DFT results

Compound & Case & Functional & Remark & Initial-state O 1s binding-energy shift (relative to its element's mean in the defect-free film) [eV] & Initial-state O 1s binding-energy shift (relative to the same atom without the defect) [eV] \\
\hline
amorphous InGaZnO4 of low density (4.75 g/cm³) & O atom (bonded to 1 In and 2 Ga; 3.09 Å from the defect) at an O vacancy holding one H (charge -1; as H on metal; the missing O was bonded to 2 In and 1 Ga; nearest metals Ga at 1.9 Å, In at 2.0 Å, In at 2.2 Å, Zn at 3.3 Å and Zn at 3.4 Å) & r2SCAN & not checked against measurements; a learned potential made the glass; the structure isn't a minimum in HSE06; metals trap two of the electrons, and in HSE06 such forms are almost never as stable as charge +1; without the cell's charged background, about 0.2 eV higher per unit of positive charge; with the core hole its sign may differ & 0.01 & 0.20 \\